Pd4Pt5Zn in P4/mmm by DFT-r2SCAN -> nearest neighbours (Pt–Zn) 2.65 Å, nearest neighbours (Pd–Pd) 2.77 Å, nearest neighbours (Pd–Pt) 2.77 Å
MnFeN2 in R3m by DFT-r2SCAN -> formation energy -0.3 eV per atom
CaAg2F5 in Pbcn by DFT-r2SCAN -> states at the Fermi level per eV per atom of its element (Ag 4d) 0.34, states at the Fermi level per eV per atom of its element (Ca 3d) 0.003, states at the Fermi level per eV per atom of its element (F 2p) 0.065
Li2AgPuCl8 in P-1 by r2SCAN+rVV10 shifted to the HSE06 gap -> refractive index at 589 nm (at 49° from c) 1.95, refractive index at 589 nm (at 39° from b) 2.22, refractive index at 589 nm (at 43° from c) 2.41
GaCr3VSe8 in R3m by DFT-r2SCAN -> states at the Fermi level per eV per atom of its element (Ga 4s) 0.024, states at the Fermi level per eV per atom of its element (Ga 4p) 0.035, states at the Fermi level per eV per atom of its element (Cr 3d) 0.18, states at the Fermi level per eV per atom of its element (V 3d) 2.04, states at the Fermi level per eV per atom of its element (Se 4p) 0.17
CaBiNiO5 in P21/c by r2SCAN+U -> volume 15 Å³ per atom
La3Rh2Pt2Ge4 in Immm by DFT-r2SCAN -> states at Fermi level with spin-orbit coupling 0.53 per eV per atom
K3Yb(SO4)3 in Cc by r2SCAN shifted to the HSE06 gap -> refractive index at long wavelengths 1.52, electronic permittivity 2.30, refractive index at 589 nm 1.53, birefringence at long wavelengths 0.023, birefringence at 589 nm 0.026, Abbe number 71
MgIrSn in Pnma by DFT-r2SCAN -> interband ε2 (0.5 eV) 30, interband ε2 (0.75 eV) 26, interband ε2 (1 eV) 18, interband ε2 (1.25 eV) 14, interband ε2 (1.5 eV) 17, interband ε2 (2 eV) 14
Mg2Au3 in Fdd2 by DFT-r2SCAN -> colour CIELAB (L*) 87, colour CIELAB (a*) 0.00, colour CIELAB (b*) 0.00, colour CIELAB (C*) 0.00
LiMnO(PO4) in P-1 by r2SCAN+U -> mean Bader charge (Li) 0.91 e, mean Bader charge (Mn) 2.10 e, mean Bader charge (P) 3.88 e, mean Bader charge (O) -1.38 e
RbTlPuSe3 in P21/m by r2SCAN+rVV10 -> mean Bader charge (Rb) 0.80 e, mean Bader charge (Tl) 0.51 e, mean Bader charge (Pu) 1.81 e, mean Bader charge (Se) -1.04 e
CaAc2PtO6 in P21/c by DFT-r2SCAN -> calculated least direct gap with spin-orbit coupling 2.76 eV
BaSi2-type SrGe2 by r2SCAN shifted to the HSE06 gap -> refractive index at long wavelengths 3.86, electronic permittivity 14.9, refractive index at 589 nm 4.76, birefringence at long wavelengths 0.099, birefringence at 589 nm 0.471, onset of direct absorption at 1 per μm 1.13 eV
SrLa3Ni in Pm-3m by DFT-r2SCAN -> magnetisation 0.036 T, spin polarisation at Fermi level 14 %
HfTi2AlN in Cmcm by DFT-r2SCAN -> quadrupole coupling size (Ti) 24.3 MHz, highest NQR line (Ti) 5.19 MHz, field gradient Vzz (Al) 2.93 ×10²¹ V/m², field gradient's asymmetry (Al) 0.19, quadrupole coupling size (Al) 10.4 MHz, highest NQR line (Al) 3.09 MHz
Rb2NiO2 in I4/mmm by r2SCAN+U -> elastic constant (C11) 40.0 GPa, elastic constant (C12) 21.2 GPa, elastic constant (C13) 20.8 GPa, elastic constant (C33) 70.9 GPa, elastic constant (C44) 9.3 GPa, elastic constant (C66) 21.9 GPa
C3H6MnN4O4 in Pca21 by r2SCAN+rVV10 -> field gradient Vzz (Mn) 1.21 ×10²¹ V/m², field gradient's asymmetry (Mn) 0.87, quadrupole coupling size (Mn) 9.66 MHz, highest NQR line (Mn) 2.61 MHz
K3GaS3 in P21/c by DFT-HSE06 -> calculated band gap 4.0 eV
MoNi5 in P-62m by DFT-r2SCAN -> shear modulus 78.8 GPa, Young's modulus 213 GPa, Poisson ratio 0.35, density 9.64 g/cm³, hydrostatic bulk modulus 241 GPa, universal anisotropy index 0.31
Cs2CuHgCl6 in I4/mmm by r2SCAN+rVV10 -> formation energy -1.5 eV per atom
Tl3Ba2PaS6 in C2/m by r2SCAN+rVV10 -> electrons per atom (filled shells, Tl 6s) 1.9, band centre from the valence band top (filled shells, Tl 6s) -3.92 eV, electrons per atom (filled shells, Tl 6p) 0.9, electrons per atom (filled shells, Ba 5p) 6.0, band centre from the valence band top (filled shells, Ba 5p) -12.14 eV, electrons per atom (filled shells, Pa 6d) 2.8
LaAu2Ge in P63/mmc by DFT-r2SCAN -> interband ε2 (3 eV) 12, interband ε2 (5 eV) 6.2
Y2S3 in R-3c by r2SCAN+rVV10 -> hole mass (in the ab plane) 1.6 m_e, hole mass (along c) 1.3 m_e